With AK13, we obtain for Cd3 Se4 Te1 Zn2 (space group Cm) (under an applied pressure of 6 GPa) a computed smallest direct gap of 2.193 eV.